solid PdCl2 (space group Pnnm), etch reaction PdCl2(s) + 2 H2O(g) → Pd(OH)2(g) + 2 HCl(g) by rev-vdW-DF2//r2SCAN+rVV10 (remark: only r2SCAN+rVV10 has a lab check's verdict) => ΔE_rxn per atom removed (overall reaction) 4.34 eV
zirconium silicate (space group No. 141), H-La pair (H_i–La_Zr), charge +1, spin 1/2, about C1 symmetry, nucleus: Zr with 8 O at 2.06 to 2.30 Å, 2.22 Å from the atom with the most spin by r2SCAN on HSE06 geometries (remark: this charge is never the stable one; the isotropic part is numerically unsure by about 3 MHz; the isotropic part lacks core polarization; in a test radical the isotropic part was over 25% off the all-electron value) => a_iso(⁹¹Zr) 7.24 MHz
step in which adsorbed Al(CH3)2 and adsorbed Ti(CH3)Cl3 react to give adsorbed Al(CH3)2Cl and adsorbed Ti(CH3)Cl2 on Al-terminated Al3Ti(110) by r2SCAN+rVV10//rev-vdW-DF2 (remark: the same calculation in rev-vdW-DF2 missed its lab check; further bonds break past the saddle; the top lies below the separated reactants or products) => ΔE‡ from the separately adsorbed reactants 0.34 eV
Ir(111), with a quarter layer of O in fcc hollows (2×2), Cl atom (bonded to P; one of 3 alike) of intact adsorbed PCl3, coverage 0.98 per nm² by r2SCAN ΔSCF on r2SCAN+rVV10 geometries (remark: its lab check passed, but had no case like this; at best metastable, as a reacted form is lower) => Cl 2p3/2 core-level binding energy relative to E_F (calibrated against one experimental peak) 199.13 eV
the reaction CH3OH* → CH3O* + H* on Ru(0001) precovered with 11.8 F per nm², 1.02 nm² cell by rev-vdW-DF2 (remark: not checked against measurements) => surface reaction energy ΔE, each adsorbate in its own cell 0.85 eV
tungsten disilicide (space group No. 139), He interstitial defect (He_i), most stable site, He next to 4 Si, He taken from He gas by r2SCAN meta-GGA (remark: not checked against measurements) => solution energy without ZPE correction 5.84 eV, dissolution energy including zero-point vibrational energy 5.99 eV
diffusion of the interstitial O along the (103)[010] symmetric tilt grain boundary in C11b MoSi2 by DFT (PBEsol) (remark: not checked against measurements) => migration energy barrier in the [010] direction 0.57 eV, migration energy barrier in the [-301] direction 1.77 eV, lowest-direction migration energy relative to bulk -0.30 eV, migration barrier in the easiest direction minus the bulk's, plus the segregation energy -1.39 eV
amorphous Al2O3 with 7.2 OH per nm², C atom (bonded to 3 F and C; one of 2 alike) of intact adsorbed hexafluoroacetylacetone (enol), coverage 0.90 per nm² by HSE06 ΔSCF on r2SCAN+rVV10 geometries (remark: not checked against measurements; one small patch, and a learned potential made the glass; the surface is metastable, as it has a lower form; less sure, as electrons probably drifted into a level that the hole pulls down) => C 1s binding energy shift referenced to gas-phase 1,1,1,5,5,5-hexafluoro-2,4-pentanedione (C bonded to 3 F and C), mean over 2 such atoms -0.92 eV
palladium silicide (space group No. 189), Ge dopant on a Pd site (Ge_Pd), the lowest of the inequivalent sites by r2SCAN meta-GGA => q_Bader(Ge) 0.30 e, Ge magnetic moment 0 Bohr magnetons, relaxation volume ΔV_rel 4.4 Å3, nearest Ge–Pd separation 2.71 Å, nearest Ge–Si separation 2.73 Å
adsorbed NH3 on the Al-terminated ZrAl3(110) slab in the D0₂₃ structure by rev-vdW-DF2 (remark: this method missed its lab check) => adsorption energy ΔE_ads (exothermic negative) -0.93 eV
tantalum adatom on rhenium (0001) by RPBE (remark: the same calculation in r2SCAN+rVV10 missed its lab check on barriers) => hopping barrier along the easiest diffusion direction 0.234 eV
ABC-type thermal ALD process for CoSi on Co/Si-terminated CoSi(100) (A = CoCp2, B = SiCl4, C = H2), doses: 10 Pa for 2 s then 100 Pa for 10 s then 100 Pa for 10 s, with 5 s purges by a mean-field microkinetic model on optB88-vdW//rev-vdW-DF2 (worse than guessing on published processes) (remark: this model missed its lab check; growth from the precursor alone may be false; the model has no sink for the precursor's carbon, so any that stays limits growth) => minimum temperature of the ALD window, scanned from 50 to 400 °C 325 °C